Calculated properties

Q: What does r²SCAN with spin–orbit coupling give for YNi2Ge2 (space group I4/mmm) (r2SCAN structure)?
A: The ballistic conductance per area (across the (001) plane) is 0.708 ×10¹⁵ S/m², the ballistic conductance per area (across the (100) plane) is 0.619 ×10¹⁵ S/m², the ballistic conductance per area (across the (110) plane) is 0.602 ×10¹⁵ S/m², the ballistic conductance per area (across the (101) plane) is 0.662 ×10¹⁵ S/m² and the ballistic conductance per area (across the (111) plane) is 0.629 ×10¹⁵ S/m².

Q: What does r²SCAN give for O dopant in an interstitial position at the Σ5 [001](210) symmetric tilt grain boundary in RuAl of CsCl type (one segregated atom for every 1.19 nm² of boundary) (remark: not checked against measurements)?
A: The segregation energy from an interstitial site in bulk RuAl (negative if bound) (most stable site) is -0.73 eV.

Q: What does HSE06-D3//r²SCAN+rVV10 give for Sn(OtBu)4 adsorbed on α-cristobalite SiO2(101) with 4.9 single silanols per nm² (coverage 0.61 per nm², intact) (remark: the same calculation in r2SCAN+rVV10 missed its lab check)?
A: The adsorption energy (negative if bound) is -1.27 eV.

Q: What does scalar-relativistic PBE0 give for an isolated pair of neutral Sr and Ta atoms (lowest electronic state found, head-on collision, by centre-of-mass energy) (remark: not checked against measurements; lacks spin-orbit coupling, which matters here)?
A: The distance of closest approach (at 1 eV) is 2.207 Å, the distance of closest approach (at 3 eV) is 2.004 Å, the distance of closest approach (at 10 eV) is 1.734 Å, the distance of closest approach (at 30 eV) is 1.476 Å and the distance of closest approach (at 100 eV) is 1.187 Å.